Compound	System	Method	Remark	Arrhenius desorption activation energy of the intact molecule at 400 °C [eV]	log10 A (s⁻¹), molecular desorption, 400 °C	log10 of the molecular desorption rate constant in s⁻¹ at 250 °C	log10 of the molecular desorption rate constant in s⁻¹ at 400 °C	log10 of the molecular desorption rate constant in s⁻¹ at 550 °C
hydroxylated m-ZrO₂(1̄11) with 4.5 bridging OH/nm²	MoCl5 adsorbed on a full inhibitor layer of bis(dimethylamino)dimethylsilane (bound by SiMe2(NMe2)2 + H* → SiC4H12N* + C2H7N; 2.3 per nm²), less one molecule per cell,, surface cell area 1.33 nm²	transition-state theory on r2SCAN+rVV10	not checked against measurements; with estimated vibrations	3.46	17.8	-15.6	-8.2	-3.5